Simulation summary

When an inhibitor layer of methanesulfonic acid (bound by MeSO3H → CH3SO3* + ½ H2) on clean W(110) surface (1.48 nm² cell) is calculated with RPBE//r²SCAN+rVV10 (remark: r2SCAN+rVV10 missed its lab check on layers' densities and losses), the incremental reaction energy per molecule from 0 to 0.7 molecules per nm² is -1.35 eV, the incremental reaction energy per molecule from 0.7 to 1.3 molecules per nm² is -1.21 eV, the incremental reaction energy per molecule from 1.3 to 2 molecules per nm² is -1.07 eV, the incremental reaction energy per molecule from 2 to 2.7 molecules per nm² is -1.11 eV, the incremental reaction energy per molecule from 2.7 to 3.4 molecules per nm² is -1.24 eV and the incremental reaction energy per molecule from 3.4 to 4 molecules per nm² is -0.97 eV.

We ran rev-vdW-DF2 on an ordered monolayer of the thiol C2H6S (R-SH → RS* + ½ H2, R = ethyl) on bare Cu(111) surface (remark: not checked against measurements; without the metal adatoms that real thiolates bind; a small difference, which magnifies errors) and found that its ΔE per added molecule (3.64 → 4.55 molecules/nm², ΔE < 0 favorable) is -1.3 eV and its ΔE per added molecule (4.55 → 5.21 molecules/nm², ΔE < 0 favorable) is -1.0 eV.

When an inhibitor layer of butylphosphonic acid (bound by BuPO3H2 + OH* → PC4H10O3* + H2O) on amorphous Al2O3 film surface with an areal OH density of 7.2/nm² (1.11 nm² cell) is calculated with ωB97M-V//r²SCAN+rVV10 (remark: r2SCAN+rVV10 missed its lab check on layers' densities and losses; one patch of a glass that a learned potential made; the slab has a lower form), the incremental reaction energy per molecule from 0 to 0.9 molecules per nm² is -1.86 eV, the incremental reaction energy per molecule from 0.9 to 1.8 molecules per nm² is -1.54 eV, the incremental reaction energy per molecule from 1.8 to 2.7 molecules per nm² is -1.39 eV, the incremental reaction energy per molecule from 2.7 to 3.6 molecules per nm² is -0.87 eV, the incremental reaction energy per molecule from 3.6 to 4.5 molecules per nm² is -0.75 eV and the incremental reaction energy per molecule from 4.5 to 5.4 molecules per nm² is -1.50 eV.

We ran r²SCAN+rVV10 on an inhibitor layer of imidazole (bound by imidazole + OH* → C3H3N2* + H2O) on amorphous HfO2 film surface with an areal OH density of 6.7/nm² (1.19 nm² cell) (remark: this method missed its lab check on layers' densities and losses; one patch of a glass that a learned potential made; the full layer is unfavourable at 200 °C and 100 Pa) and found that its incremental reaction energy per molecule from 2.5 to 3.3 molecules per nm² is 0.49 eV and its incremental reaction energy per molecule from 3.3 to 4.2 molecules per nm² is 0.84 eV.

When an inhibitor layer of (dimethylamino)trimethylsilane (bound by SiMe3(NMe2) + H* → SiC3H9* + C2H7N) on (101) face of α-cristobalite (SiO2) bearing 4.9 single silanol groups per square nanometer (1.63 nm² cell) is calculated with r²SCAN+rVV10 (remark: this method missed its lab check on layers' densities and losses), the incremental reaction energy per molecule from 0 to 0.6 molecules per nm² is -1.01 eV, the incremental reaction energy per molecule from 0.6 to 1.2 molecules per nm² is -1.01 eV, the incremental reaction energy per molecule from 1.2 to 1.8 molecules per nm² is -0.95 eV, the incremental reaction energy per molecule from 1.8 to 2.5 molecules per nm² is -0.97 eV and the incremental reaction energy per molecule from 2.5 to 3.1 molecules per nm² is -0.30 eV.